DFT results

crystal	symmetry	system	theory	remark	result
potassium palladium carbide K2PdC2	P-3m1, #164	uniaxial [0001] strain of +2.4%, laterally clamped	vdW-DF-cx	-	total energy per atom referenced to zero strain 10.72 meV atom⁻¹; uniaxial stress (tension positive) 5.665 GPa
titanium vanadium molybdenum nitride Ti2VMoN4	Cm, #8	(010) biaxial strain, ε = +1.2%	PET-MAD-S 1.6 (machine-learned potential)	-	total energy per atom referenced to zero strain 3.433 meV atom⁻¹; mean in-plane normal stress in the tension-positive convention 4.843 GPa
SnSi3Ge4	P3m1, #156	(11-20) biaxial strain, ε = +1%	PET-OMat-S (machine-learned potential)	-	total energy per atom referenced to zero strain 2.042 meV atom⁻¹; mean in-plane normal stress in the tension-positive convention 1.370 GPa
Sr6Ru2ZnO12	C2/m	+2.4% biaxial strain in the (001) plane, other dimensions held	DFT-PBEsol	-	total energy per atom referenced to zero strain 12.31 meV atom⁻¹; mean in-plane normal stress in the tension-positive convention 5.968 GPa
3C-SiC	F-43m	+3.6% shear strain between [001] and [110]	Tersoff (force field)	-	total energy per atom referenced to zero strain 10.03 meV atom⁻¹; shear stress τ 8.612 GPa
TiSSe	-	ultrathin sheet, -1.2% equibiaxial in-plane strain	GFN1-xTB (tight binding)	-	total energy per atom referenced to zero strain 1.657 meV atom⁻¹; average in-plane stress σ2D (+ tensile, − compressive) -0.580 N/m
CoFePt2Ni4 intermetallic	Pmmm, #47	(001) biaxial strain, ε = +1.6%	MACE-MPA-0 (machine-learned potential)	-	total energy per atom referenced to zero strain 5.186 meV atom⁻¹; mean in-plane normal stress in the tension-positive convention 4.043 GPa
YScIn2N4	Cm	+1.5% shear strain between [001] and [010]	optB88-vdW	-	total energy per atom referenced to zero strain 0.914 meV atom⁻¹; shear stress τ 1.480 GPa
InGaPAs	P3m1, #156	[1-100]–[11-20] shear strain: +1.8%	DFT (LDA)	-	total energy per atom referenced to zero strain 0.780 meV atom⁻¹; shear stress τ 0.618 GPa
In6PAs3Sb2	P3m1, #156	(0001) biaxial strain, ε = -2.4%	SevenNet-0 (machine-learned potential)	-	total energy per atom referenced to zero strain 6.818 meV atom⁻¹; mean in-plane normal stress in the tension-positive convention -1.895 GPa
tungsten titanium oxide WTiO4	Cmmm, #65	(010) biaxial strain, ε = +2%	DFT-PBEsol	doubtful: it includes the strain energy of another functional's geometry	total energy per atom referenced to zero strain 29.01 meV atom⁻¹
indium gallium arsenide InGa2As3	P3m1, #156	+1.6% biaxial strain parallel to (10-10), zero out-of-plane strain	GFN1-xTB (tight binding)	-	total energy per atom referenced to zero strain 5.223 meV atom⁻¹; mean in-plane normal stress in the tension-positive convention 2.064 GPa
SiGe	P3m1, #156	(0001) biaxial strain, ε = -0.8%	PET-OMAD-S (machine-learned potential)	-	total energy per atom referenced to zero strain 1.499 meV atom⁻¹; mean in-plane normal stress in the tension-positive convention -1.431 GPa
GeSi3	R3m, #160	+2.4% biaxial strain parallel to (0001), zero out-of-plane strain	DFT-PBEsol	doubtful	total energy per atom referenced to zero strain 15.65 meV atom⁻¹
magnesium cadmium oxide Mg3Cd2O5	I4/mmm, #139	(100) biaxial strain, ε = +1.2%	vdW-DF-cx	-	total energy per atom referenced to zero strain 2.868 meV atom⁻¹; mean in-plane normal stress in the tension-positive convention 3.347 GPa
scandium gallium nitride ScGaN2	P4/mmm, #123	uniaxial [100] strain of -2.4%, laterally clamped	DFT-PBEsol	-	total energy per atom referenced to zero strain 8.760 meV atom⁻¹; uniaxial stress (tension positive) -11.22 GPa
LuYZrTa intermetallic	Pmm2, #25	(001) biaxial strain, ε = -1.5%	SevenNet-l3i5 (machine-learned potential)	-	total energy per atom referenced to zero strain 4.501 meV atom⁻¹; mean in-plane normal stress in the tension-positive convention -1.938 GPa
TiVFe2	P4/mmm	+1% biaxial strain in the (001) plane	MACE-MPA-0 (machine-learned potential)	-	total energy per atom referenced to zero strain 1.956 meV atom⁻¹; mean in-plane normal stress in the tension-positive convention 2.535 GPa
cobalt nickel silicide Co3NiSi8	C2/m, #12	+1% biaxial strain parallel to (001), zero out-of-plane strain	GFN1-xTB (tight binding)	-	total energy per atom referenced to zero strain 2.706 meV atom⁻¹; mean in-plane normal stress in the tension-positive convention 2.952 GPa
rock-salt cadmium telluride	-	(001) biaxial strain, ε = +1%	DFT (LDA)	doubtful: it includes the strain energy of another functional's geometry	total energy per atom referenced to zero strain 5.406 meV atom⁻¹
cadmium manganese telluride CdMn2Te3	P3m1, #156	+2% [0001] uniaxial strain	MACE-MPA-0 (machine-learned potential)	-	total energy per atom referenced to zero strain 1.195 meV atom⁻¹; uniaxial stress (tension positive) 0.770 GPa
scandium indium aluminum nitride Sc3InAlN5	Imm2, #44	(001) biaxial strain, ε = -0.75%	PET-OMat-S (machine-learned potential)	-	total energy per atom referenced to zero strain 1.677 meV atom⁻¹; mean in-plane normal stress in the tension-positive convention -3.262 GPa
magnesium cadmium zinc oxide MgCd2ZnO4	Pm, #6	(001) biaxial strain, ε = +3.6%	MACE-MPA-0 (machine-learned potential)	-	total energy per atom referenced to zero strain 12.62 meV atom⁻¹; mean in-plane normal stress in the tension-positive convention 3.907 GPa
β-HGaO2	Pmn21	-1% biaxial strain in the (001) plane	DFT-PBEsol	-	total energy per atom referenced to zero strain 1.736 meV atom⁻¹; mean in-plane normal stress in the tension-positive convention -3.615 GPa